Simulation summary

Crystal, Space group, Functional, Mean interband ε2 from 800 to 2500 nm
Ta₄Ga₂C (tantalum gallium carbide), Pbam, r²SCAN, 26
Nb4SnB2P, P-6m2, r²SCAN, 25
Ta2Te, P4/nmm, r²SCAN+rVV10, 30
HfPd₅ intermetallic, Cmmm, r²SCAN, 32
TaIr₂Zn intermetallic, Pmmm, r²SCAN, 13
FeIr₄Ga₃ intermetallic, P4/mmm, r²SCAN, 22
Sc₂IrGa₃ intermetallic, Fmmm, r²SCAN, 29
Y₈NTe₄S₃, R3̄m, r²SCAN, 23
ScHfAl₂ intermetallic, P4/mmm, r²SCAN, 26
Fe₂Co intermetallic, P4/mmm, r²SCAN, 23
NiY₆Se₃S₂, C2/m, r²SCAN, 23
Sc₃HfNi₄ intermetallic, I4/mmm, r²SCAN, 12